Calculated properties

[PBEsol on r2SCAN+rVV10 geometries] freestanding anatase (I41/amd) TiO2 (101) slab with 4 cation layers, bare slab subjected to a biaxial strain of +2% (remark: not checked against measurements; these methods wrongly put other TiO2 phases below rutile): energy relative to the bulk rutile (P42/mnm) phase without strain = 158.1 meV per cation, energy of the equally strained crystal that it was cut from relative to the bulk rutile (P42/mnm) phase without strain = -39.9 meV per cation